When YAuIn2 (I4/mmm) is calculated with r²SCAN, the Fermi-level DOS including spin-orbit effects is 0.34 per eV per atom.
When Sn6AsSe3S2 (C2/m) is calculated with r²SCAN+rVV10, the Fermi-level DOS including spin-orbit effects is 0.29 per eV per atom.
When BaIr$_{2}$P$_{2}$ (barium iridium phosphide) (C2/c, No. 15) is calculated with r²SCAN, the Fermi-level DOS including spin-orbit effects is 0.26 per eV per atom.
We ran r²SCAN on the Mg-Hf-Ti compound MgHfTi (P4/nmm, No. 129) and found that its Fermi-level DOS including spin-orbit effects is 0.67 per eV per atom and its atomization energy per atom with SOC is 4.08 eV atom⁻¹.
When Pt2NiGe (I4/mcm) is calculated with r²SCAN, the Fermi-level DOS including spin-orbit effects is 0.19 per eV per atom.
When TiRhPdSn (I-4m2) is calculated with r²SCAN, the Fermi-level DOS including spin-orbit effects is 0.29 per eV per atom.
We ran r²SCAN on the Ta-Mn-Ru compound Ta$_{3}$MnRu$_{2}$ (Cmmm, No. 65) and found that its Fermi-level DOS including spin-orbit effects is 0.73 per eV per atom and its atomization energy per atom with SOC is 6.62 eV atom⁻¹.
When Ti$_{3}$Ni$_{12}$Sb (titanium nickel antimonide) (P4/mmm, No. 123) is calculated with r²SCAN, the Fermi-level DOS including spin-orbit effects is 0.39 per eV per atom.
We ran r²SCAN on the Ca-Ag-Sn compound CaAg$_{4}$Sn$_{12}$ (Im$\bar{3}$, No. 204) and found that its Fermi-level DOS including spin-orbit effects is 0.42 per eV per atom.
We ran r²SCAN on the Sc-Hf-Rh-Pt compound ScHfRhPt (F$\bar{4}$3m, No. 216) and found that its Fermi-level DOS including spin-orbit effects is 0.69 per eV per atom and its atomization energy per atom with SOC is 6.16 eV atom⁻¹.
We ran r²SCAN on the Ca-In-Bi compound Ca$_{4}$InBi (P4/mmm, No. 123) and found that its Fermi-level DOS including spin-orbit effects is 0.07 per eV per atom.
We ran r²SCAN on WPd4Pt4 (I4/mmm) and found that its Fermi-level DOS including spin-orbit effects is 0.91 per eV per atom.
When Sc3GeTe2 (C2/c) is calculated with r²SCAN, the Fermi-level DOS including spin-orbit effects is 0.40 per eV per atom.
When La5CoSn2 (Pbam) is calculated with r²SCAN, the Fermi-level DOS including spin-orbit effects is 0.45 per eV per atom.
When Y$_{2}$RhIrGe$_{2}$ (yttrium rhodium iridium germanide) (Pmc2$_{1}$, No. 26) is calculated with r²SCAN, the Fermi-level DOS including spin-orbit effects is 0.35 per eV per atom.
We ran r²SCAN on tau-boride B$_{6}$Ni$_{21}$Ta$_{2}$ and found that its Fermi-level DOS including spin-orbit effects is 0.63 per eV per atom and its atomization energy per atom with SOC is 5.43 eV atom⁻¹.
When the Sc-Au-Ga compound Sc$_{2}$AuGa (Fm$\bar{3}$m, No. 225) is calculated with r²SCAN, the Fermi-level DOS including spin-orbit effects is 0.50 per eV per atom.
When B$_{4}$FeIr$_{2}$Rh$_{2}$Y$_{2}$ (Fmmm, No. 69) is calculated with r²SCAN, the Fermi-level DOS including spin-orbit effects is 0.18 per eV per atom and the atomization energy per atom with SOC is 6.23 eV atom⁻¹.
When the Hf-Cr-Zn compound HfCrZn$_{11}$ (C2/m, No. 12) is calculated with r²SCAN, the Fermi-level DOS including spin-orbit effects is 0.26 per eV per atom and the atomization energy per atom with SOC is 2.05 eV atom⁻¹.
We ran r²SCAN on the Ca-Mg-Au-Ga compound CaMgAuGa (C2/m, No. 12) and found that its Fermi-level DOS including spin-orbit effects is 0.39 per eV per atom.
We ran r²SCAN on NiPt3B2 (Pm) and found that its Fermi-level DOS including spin-orbit effects is 0.28 per eV per atom and its atomization energy per atom with SOC is 5.62 eV atom⁻¹.
When the Ca-Zn-Bi compound Ca$_{5}$Zn$_{2}$Bi$_{5}$ (C2/m, No. 12) is calculated with r²SCAN+rVV10, the Fermi-level DOS including spin-orbit effects is 0.40 per eV per atom.
We ran r²SCAN on Sc6AlSb2 (P-62m) and found that its Fermi-level DOS including spin-orbit effects is 0.65 per eV per atom.
When Ca$_{2}$CrPt$_{4}$Ge$_{3}$ (calcium chromium platinum germanide) (P$\bar{4}$m2, No. 115) is calculated with r²SCAN, the Fermi-level DOS including spin-orbit effects is 0.50 per eV per atom.